Computed values

Crystal & System & Functional & Remark & Result \\
\hline
amorphous In-Ga-Zn oxide (In:Ga:Zn = 3:1:1) & In atom (bonded to 5 O; to 6 O without the defect; 2.51 Å from the defect) at an O vacancy with one H 3.4 Å away (charge -1; as H on metal; the missing O was bonded to 2 In, 1 Ga and 1 Zn; the metals nearest to the vacant site are In at 1.9 Å, In at 1.9 Å, In at 2.5 Å, Zn at 2.5 Å and Ga at 3.3 Å) & HSE06 on r²SCAN geometries & such values missed their lab check, which had only other elements; a learned potential made the glass; metals trap two of the electrons, and in HSE06 such forms are almost never as stable as charge +1 & ¹¹⁵In NMR quadrupolar coupling parameter C_Q -246 MHz \\
amorphous In-Ga-Zn oxide (In:Ga:Zn = 3:2:1) & In atom (bonded to 5 O and 1 H; to 5 O without the defect; 1.93 Å from the defect) at interstitial H (charge -1; as H on metal; nearest metals In at 1.8 Å, In at 1.9 Å, Ga at 2.9 Å, Ga at 3.0 Å and Ga at 3.1 Å) & HSE06 on r²SCAN geometries & such values missed their lab check, which had only other elements; a learned potential made the glass; usually not the lowest form at this charge; includes a lasting rearrangement of the glass & ¹¹⁵In NMR quadrupolar coupling parameter C_Q 209 MHz \\
amorphous 1:4:1 indium-gallium-zinc oxide & In atom (neighbours O at 2.12, 2.13, 2.16 and 2.27 Å; H at 1.77 Å; nearest metal Ga at 3.17 Å; 1.77 Å from the defect) at an O vacancy holding two H (charge 0; as two H on metals; the missing O was bonded to 1 In, 1 Ga and 1 Zn; nearest metals Ga at 1.7 Å, Zn at 2.1 Å, In at 2.3 Å, Ga at 3.3 Å and Ga at 3.7 Å) & HSE06 on r²SCAN geometries & such values missed their lab check, which had only other elements; a learned potential made the glass & ¹¹⁵In NMR quadrupolar coupling parameter C_Q 336 MHz; electric-field-gradient (EFG) asymmetry η 0.68 \\
amorphous In$_2$O$_3$ & In atom (with a share of the trapped electrons; neighbours O at 2.15, 2.20, 2.20, 2.27 and 2.37 Å; nearest metal In at 2.82 Å; 2.1 Å from the defect) at an O vacancy with one H 2.6 Å away (charge -1; as H on metal; the missing O was bonded to 4 In; the metals nearest to the vacant site are In at 1.8 Å, In at 2.1 Å, In at 2.3 Å, In at 3.0 Å and In at 3.9 Å) & DFT-r2SCAN & such values missed their lab check, which had only other elements; a learned potential made the glass; it may ionize in a larger cell; metals trap two of the electrons, and in HSE06 such forms are almost never as stable as charge +1; the sign means little, as η is near 1 & ¹¹⁵In NMR quadrupolar coupling parameter C_Q -77 MHz; electric-field-gradient (EFG) asymmetry η 0.99 \\
amorphous 2:3:1 indium-gallium-zinc oxide & In atom (bonded to 5 O; to 6 O without the defect; 2.35 Å from the defect) at an O vacancy holding one H (charge -1; as H on metal; the missing O was bonded to 3 In and 1 Ga; nearest metals Ga at 2.0 Å, In at 2.3 Å, In at 2.3 Å, In at 2.4 Å and Ga at 2.8 Å) & LAK on r²SCAN geometries & such values missed their lab check, which had only other elements; a learned potential made the glass; it may ionize in a larger cell; metals trap two of the electrons, and in HSE06 such forms are almost never as stable as charge +1; includes a lasting rearrangement of the glass & ¹¹⁵In NMR quadrupolar coupling parameter C_Q -319 MHz \\
amorphous oxide of In and Ga in the atomic ratio 1:2 & In atom (bonded to 4 O; to 5 O without the defect; 2.69 Å from the defect) at an O vacancy (charge 0; the missing O was bonded to 2 In and 1 Ga; nearest metals In at 1.6 Å, Ga at 1.8 Å, In at 2.7 Å, Ga at 3.0 Å and Ga at 3.3 Å) & DFT-r2SCAN & such values missed their lab check, which had only other elements; a learned potential made the glass & ¹¹⁵In NMR quadrupolar coupling parameter C_Q 283 MHz; electric-field-gradient (EFG) asymmetry η 0.76 \\
amorphous In-Ga-Zn oxide (In:Ga:Zn = 10:1:1) & In atom (bonded to 5 O; to 6 O without the defect; 3.01 Å from the defect) at interstitial H (charge -1; as a hydroxyl; nearest metals In at 2.5 Å, In at 2.6 Å, In at 2.7 Å, In at 2.7 Å and In at 3.0 Å) & DFT-r2SCAN & such values missed their lab check, which had only other elements; a learned potential made the glass; it may ionize in a larger cell; metals trap two of the electrons, and in HSE06 such forms are almost never as stable as charge +1; includes a lasting rearrangement of the glass & ¹¹⁵In NMR quadrupolar coupling parameter C_Q -92 MHz; electric-field-gradient (EFG) asymmetry η 0.67 \\
amorphous oxide of In and Ga in the atomic ratio 2:1 & In atom (bonded to 5 O at 2.06 to 2.24 Å), quenched structure 7, no defects & LAK on r²SCAN geometries & such values missed their lab check, which had only other elements; a learned potential made the glass & ¹¹⁵In NMR quadrupolar coupling parameter C_Q 223 MHz \\
amorphous oxide of In and Zn in the atomic ratio 1:1 & In atom (bonded to 5 O at 2.09 to 2.38 Å), quenched structure 7, no defects & r²SCAN with semicore states & such values missed their lab check, which had only other elements; a learned potential made the glass & ¹¹⁵In NMR quadrupolar coupling parameter C_Q -222 MHz \\
amorphous oxide of In and Zn in the atomic ratio 2:1 & In atom (bonded to 6 O; 3.70 Å from the defect) at an O vacancy (charge +2; the missing O was bonded to 3 In; nearest metals In at 2.3 Å, In at 2.3 Å, In at 2.4 Å, Zn at 3.1 Å and In at 3.6 Å) & HSE06 on r²SCAN geometries & such values missed their lab check, which had only other elements; a learned potential made the glass & ¹¹⁵In NMR quadrupolar coupling parameter C_Q 119 MHz \\
amorphous oxide of In and Zn in the atomic ratio 1:2 & In atom (bonded to 6 O and 1 H; to 6 O without the defect; 1.96 Å from the defect) at interstitial H (charge -1; as H on metal; nearest metals Zn at 1.7 Å, Zn at 2.0 Å, In at 2.0 Å, In at 2.8 Å and Zn at 3.3 Å) & HSE06 on r²SCAN geometries & such values missed their lab check, which had only other elements; a learned potential made the glass; it may ionize in a larger cell; usually not the lowest form at this charge & ¹¹⁵In NMR quadrupolar coupling parameter C_Q -101 MHz \\
amorphous InGaZnO$_4$ & In atom (with a share of the trapped electrons; neighbours O at 2.09, 2.15, 2.19 and 2.45 Å; nearest metal Zn at 2.65 Å; 1.82 Å from the defect) at an O vacancy holding one H (charge -1; as H on metal; the missing O was bonded to 2 In, 1 Ga and 1 Zn; nearest metals In at 1.8 Å, Zn at 1.9 Å, Ga at 2.3 Å, In at 2.6 Å and Zn at 3.0 Å) & LAK on r²SCAN geometries & such values missed their lab check, which had only other elements; a learned potential made the glass; it may ionize in a larger cell; metals trap two of the electrons, and in HSE06 such forms are almost never as stable as charge +1 & ¹¹⁵In NMR quadrupolar coupling parameter C_Q -316 MHz; electric-field-gradient (EFG) asymmetry η 0.28 \\